Computed values

PBEsol on HSE06 geometries predicts that F on C's site next to Ti on Si's site in 4H-SiC (P63mc) (4H polytype, charge 0, spin 1/2, on the hexagonal site of Si and the quasi-cubic site of C, about Cs symmetry, nucleus: Si with 3 C at 1.86 to 1.93 Å, 2.88 Å from the atom with the most spin, mean of 2 alike) has a net spin within the atom's Voronoi cell of 0.102 electrons.

HSE06 hybrid DFT predicts that the strontium–vacancy complex (Sr_Hf–V_O) in baddeleyite-type HfO2 (charge -1, spin 1/2, on the O site with 3 Hf at a mean 2.08 Å, about C1 symmetry, nucleus: Hf with 7 O at 2.03 to 2.25 Å, 3.52 Å from the atom with the most spin) has a net spin within the atom's Voronoi cell of 0.006 electrons and an atomic d spin population ρd (PAW sphere) of 0.004 electrons.